Computed values

[r2SCAN] Ni₂Co₂Ru(001) surface (C2/m, monoclinic), d_slab = 10.6 Å: mean nearest-neighbor separation = 2.444 Å, film thickness (nucleus to nucleus) = 9.554 Å, minimum interatomic distance = 2.417 Å
[PBEsol] RhSr₂, film with its surfaces parallel to the (111) planes, thickness ≈ 8 Å, Na substituted for the outermost Sr: mean nearest-neighbor separation = 2.983 Å, vertical height h between the lowest and highest atoms = 5.965 Å, nearest-neighbor distance between a substituted site and the rest of the film = 3.156 Å
[PBEsol] Ni₂PdPt(112̄0) surface (R3̄m, rhombohedral), d_slab = 6.7 Å: mean nearest-neighbor separation = 2.489 Å, film thickness (nucleus to nucleus) = 5.324 Å, minimum interatomic distance = 2.400 Å
[HSE06] LaCrF6 (Fm-3m), (001) surface, 8.4 Å film: mean nearest-neighbor separation = 1.945 Å, film thickness (nucleus to nucleus) = 8.070 Å, minimum interatomic distance = 1.778 Å
[r2SCAN] NiAs-type niobium(II) sulfide(101̄0) surface (P6₃/mmc, hexagonal), d_slab = 11.3 Å: mean nearest-neighbor separation = 2.451 Å, film thickness (nucleus to nucleus) = 10.52 Å, minimum interatomic distance = 2.351 Å
[r2SCAN] Ga2AsBi (I-42d), (110) surface, 6.4 Å film: mean nearest-neighbor separation = 2.517 Å, film thickness (nucleus to nucleus) = 5.031 Å, minimum interatomic distance = 2.422 Å
[r2SCAN] Rh₂ScSi₂(100) surface (I4/mmm, tetragonal), d_slab = 3.9 Å: mean nearest-neighbor separation = 2.390 Å, film thickness (nucleus to nucleus) = 2.375 Å, minimum interatomic distance = 2.308 Å
[HSE06] SnSrTeO₆(112̄0) surface (P312, trigonal), d_slab = 5.3 Å: mean nearest-neighbor separation = 1.922 Å, film thickness (nucleus to nucleus) = 4.601 Å, minimum interatomic distance = 1.796 Å
[r2SCAN] Ta₄GeSi(101) surface (P4/mcc, tetragonal), d_slab = 7.9 Å: mean nearest-neighbor separation = 2.584 Å, film thickness (nucleus to nucleus) = 6.652 Å, minimum interatomic distance = 2.481 Å
[r2SCAN] Mo₂W₂V₇(001) surface (C2/m, monoclinic), d_slab = 17.1 Å: mean nearest-neighbor separation = 2.524 Å, film thickness (nucleus to nucleus) = 15.97 Å, minimum interatomic distance = 2.300 Å
[r2SCAN] Sc4SnC2Se (P-6m2), (11-20) surface, 6.8 Å film: mean nearest-neighbor separation = 2.325 Å, film thickness (nucleus to nucleus) = 6.163 Å, minimum interatomic distance = 2.118 Å
[r2SCAN] Cu₃Ca₂O₅(100) surface (Cmmm, orthorhombic), d_slab = 7.7 Å: mean nearest-neighbor separation = 1.968 Å, film thickness (nucleus to nucleus) = 5.967 Å, minimum interatomic distance = 1.854 Å
[HSE06] LaLuO3 (P63/mmc), (11-20) surface, 3.8 Å film: mean nearest-neighbor separation = 2.148 Å, film thickness (nucleus to nucleus) = 2.213 Å, minimum interatomic distance = 2.045 Å
[HSE06] Sr4SbTe2Cl (I4/mmm), (100) surface, 13.0 Å film: mean nearest-neighbor separation = 3.207 Å, film thickness (nucleus to nucleus) = 10.21 Å, minimum interatomic distance = 3.092 Å
[HSE06] strontium polonide(001) surface (Fm3̄m, cubic), d_slab = 16.9 Å: mean nearest-neighbor separation = 3.385 Å, film thickness (nucleus to nucleus) = 13.85 Å, minimum interatomic distance = 3.331 Å
[r2SCAN] Al₂Ag₅(101̄1) surface (R3̄m, rhombohedral), d_slab = 10.0 Å: mean nearest-neighbor separation = 2.736 Å
[r2SCAN] Ga₅Ni₄Ru(110) surface (P4/mmm, tetragonal), d_slab = 4.2 Å: mean nearest-neighbor separation = 2.496 Å, film thickness (nucleus to nucleus) = 2.430 Å, minimum interatomic distance = 2.467 Å
[r2SCAN] Ta3Mo (I4/mmm), (100) surface, 4.6 Å film: mean nearest-neighbor separation = 2.649 Å, film thickness (nucleus to nucleus) = 2.411 Å, minimum interatomic distance = 2.594 Å
[r2SCAN] MnRu2Sn (Fm-3m), (110) surface, 6.5 Å film (remark: not the ground state): mean nearest-neighbor separation = 2.607 Å, film thickness (nucleus to nucleus) = 4.897 Å, minimum interatomic distance = 2.538 Å
[r2SCAN] AgTeI (C2/m), (100) surface, 10.9 Å film: mean nearest-neighbor separation = 2.761 Å, film thickness (nucleus to nucleus) = 9.410 Å, minimum interatomic distance = 2.681 Å
[r2SCAN] Ti4InGeN2 (P-6m2), (11-20) surface, 7.6 Å film: mean nearest-neighbor separation = 2.203 Å, film thickness (nucleus to nucleus) = 6.391 Å, minimum interatomic distance = 1.931 Å
[r2SCAN] Pd₅Se(100) surface (C2/m, monoclinic), d_slab = 11.5 Å: mean nearest-neighbor separation = 2.508 Å, film thickness (nucleus to nucleus) = 10.36 Å, minimum interatomic distance = 2.339 Å
[r2SCAN] MoSi2-type Au2Al (I4/mmm), (100) surface, 6.7 Å film: mean nearest-neighbor separation = 2.613 Å, film thickness (nucleus to nucleus) = 4.897 Å, minimum interatomic distance = 2.599 Å
[HSE06] SrRbSb(101) surface (P4/nmm, tetragonal), d_slab = 9.3 Å: mean nearest-neighbor separation = 3.443 Å, film thickness (nucleus to nucleus) = 7.380 Å, minimum interatomic distance = 3.274 Å